DFT results

Q: What does r2SCAN+rVV10 give for a free-standing (011) slab of monoclinic (P21/c) HfO2 with 7 cation layers (clean surface) (remark: not checked against measurements; the k-mesh can miss a band edge)?
A: The ionization potential (IP) at the face with the higher vacuum level is 6.47 eV, the ionization energy of the surface with the lower vacuum level is 5.98 eV, the E_vac − E_CBM at the surface with the higher vacuum level is 2.34 eV, the electron affinity χ at the face with the lower vacuum level is 1.85 eV and the computed E_gap (counting any surface states) is 4.13 eV.

Task: estimate the HSE06 on r2SCAN geometries result for an O atom (neighbours Zn at 1.94 Å (which has 3 O), Zn at 2.06 Å (3 O), In at 2.20 Å (5 O), In at 2.21 Å (5 O); 2.78 Å from the defect) at an O vacancy (charge +2; the missing O was bonded to 1 In and 3 Zn; nearest metals In at 2.0 Å, Zn at 2.0 Å, Zn at 2.3 Å, Zn at 3.1 Å and Zn at 3.2 Å) in low-density non-crystalline InGaZnO4 (mass density 4.75 g/cm³) (remark: such values missed their lab check; a learned potential made the glass).
Answer: ¹⁷O quadrupole coupling C_Q (eQV_zz/h) 2.07 MHz and asymmetry η_Q of the quadrupole coupling tensor 0.60

Task: estimate the CCSD(T)//PBE0-D3(BJ) result for the gas-phase reaction Ga(OH) → Ga + OH (remark: not checked against measurements).
Answer: enthalpy of bond dissociation at 298 K 454.5 kJ/mol

Q: What does RPBE give for a coherent epitaxial Ir film on Ta(110) (remark: the same calculation in r2SCAN+rVV10 missed its lab check on wetting)?
A: The incremental formation energy per atom of layer 1 vs. unstrained bulk metal (negative values indicate wetting) is -0.62 eV, the incremental formation energy per atom of layer 2 vs. unstrained bulk metal is 0.78 eV, the incremental formation energy per atom of layer 3 vs. unstrained bulk metal is 0.32 eV, the Δγ for the first monolayer, bulk-metal reference is -1.25 J m⁻², the E_b per atom at 1 ML vs. free atoms (positive = bound) is 7.15 eV and the subsurface burial energy of the first monolayer, per atom (negative if burial is favored) is 0.14 eV.

Task: estimate the r2SCAN-D4//ωB97X-D3(BJ) result for NbO⁺ formation from gas-phase NbOBr (e⁻ + NbOBr → NbO⁺ + Br + 2e⁻) (remark: not checked against measurements).
Answer: thermochemical onset at 0 K 11.39 eV

Task: estimate the transition-state theory on r2SCAN+rVV10 result for the reaction O-H* + PO(OMe)3 → O-PO(OMe)2* + MeOH (first ligand exchange) on alpha-cristobalite SiO2 (101) surface, single silanol coverage 4.9 /nm² (1.63 nm² surface cell) (remark: this method missed its lab check on barriers).
Answer: log10 of the rate constant in s⁻¹ from the adsorbed state at 400 °C -2.3

Q: What does r2SCAN+rVV10 give for atomic H on rutile SnO2(110) with no coadsorbates (0.78 adsorbates per nm²) (remark: a self-trapped state could be lower; the gap nearly closes, so it's sensitive to the cell and method)?
A: The non-local van der Waals contribution to the adsorption energy is -0.04 eV, the adsorption-induced change in zero-point energy is 0.29 eV and the ω_max of the adsorbate (harmonic) is 3717 cm-1.

Q: What does DFT (r2SCAN) give for copper (Cu) (space group Fm-3m) (pulled along [111] under a steady isostatic pressure of 8 GPa, otherwise free to deform, stress and strain zeroed after pressurization) (remark: past the first instability in r2SCAN)?
A: The true tensile stress at 12.5% strain is 25.0 GPa, the true tensile stress at 15% strain is 27.7 GPa, the true tensile stress at 17.5% strain is 29.5 GPa, the true tensile stress at 20% strain is 30.6 GPa, the true tensile stress at 22.5% strain is 31.4 GPa and the true tensile stress at 25% strain is 31.6 GPa.

Task: estimate the transition-state theory on RPBE//r2SCAN+rVV10 result for the etch step HF(g) → F (on 1 Pt) + H (on 1 Pt) (HF breaking its H-F bond) on bare Pt(111) (1.07 nm² cell) (remark: not checked against measurements; its electronic state is in doubt).
Answer: log10 of the rate per empty site in s⁻¹ for gas-phase reactant at 1 Torr crossing the barrier at 25 °C -12.8, log10 of the rate per empty site in s⁻¹ for gas-phase reactant at 1 Torr crossing the barrier at 250 °C -6.1 and log10 of the rate per empty site in s⁻¹ for gas-phase reactant at 1 Torr crossing the barrier at 600 °C -2.3

Task: estimate the DFT (r2SCAN) result for interstitial hydrogen in amorphous indium gallium zinc oxide (In:Ga:Zn = 3:2:1) (E_F at the CBM, referenced to ½H2) (remark: a learned potential made the glass; the activation energy is too high, to judge by measurements).
Answer: std. dev. over samples of the combined lowest formation energy and long-range migration barrier, charge +1 0.10 eV

Task: estimate the r2SCAN+rVV10 result for the reaction O-H* + MoCl5 → O-MoCl4* + HCl on amorphous TiO2 with 4.1 OH per 100 Å² of surface (1.46 nm² supercell) (remark: this method missed its lab check on barriers; includes a surface proton's move; one patch of a glass that a learned potential made).
Answer: transition-state energy relative to the adsorbed state 0.53 eV

Q: What does rev-vdW-DF2//r2SCAN+rVV10 give for an inhibitor layer of chlorotrimethylsilane (bound by SiMe3Cl → SiC3H9* + Cl*) on Mo(110) (clean surface) (1.54 nm² supercell) (remark: r2SCAN+rVV10 missed its lab check on layers' densities and losses; its electronic state is in doubt)?
A: The reaction energy per additional molecule on increasing the coverage from 0 to 0.7 nm⁻² is -2.37 eV, the reaction energy per additional molecule on increasing the coverage from 0.7 to 1.3 nm⁻² is -2.49 eV, the reaction energy per additional molecule on increasing the coverage from 1.3 to 2 nm⁻² is -2.27 eV and the reaction energy per additional molecule on increasing the coverage from 2 to 2.6 nm⁻² is -0.91 eV.

Task: estimate the r2SCAN+rVV10 result for the ligand transfer O* + NbCl5 → O-NbCl4* + Cl*, which hands Cl to a top Zr atom (originally bonded to 6 O) on m-ZrO2(-111), clean surface (1.33 nm² surface cell).
Answer: Bader charge of the reacting Zr atom in the activated complex 2.65 e, Bader charge of the reacting O atom in the activated complex -1.13 e, Bader charge of the reacting Nb atom in the activated complex 2.53 e and Bader charge of the reacting Cl atom in the activated complex -0.68 e

Task: estimate the hybrid DFT (HSE06) result for oxygen vacancy in Ru(0001)/amorphous HfO2/Ru(0001) capacitor stack (interface 2, a-HfO2 side, 7.3 Å from the electrode's surface plane, site bonded to 4 Hf, 10.5×10¹³ /cm²) (remark: one site in one model; includes another atom's leaving its site; run without spin).
Answer: defect charge state with E_F aligned to the electrode Fermi level 2 e, defect-to-electrode electron transfer (Bader charge analysis) 0.79 and minimum Hf-Hf distance across the vacant site 3.69 Å

Q: What does r2SCAN+rVV10 with HSE06 band edges give for the point defect H_S in 2H-tungsten(IV) sulfide (space group P63/mmc) (remark: this method missed its lab check)?
A: The most positive thermodynamically stable charge state is 1 e and the lowest stable defect charge state is -1 e.

Q: What does ωB97X-D3(BJ) give for gaseous HfMeF3 (name: trifluoro(methyl)hafnium)?
A: The Hf–C distance is 2.202 Å, the center-to-ligand Hf-F separation is 1.908 Å, the smallest C–Hf–F bond angle is 106 deg, the maximum bond angle θ(C-Hf-F) is 107 deg and the F-Hf-F bond angle is 112 deg.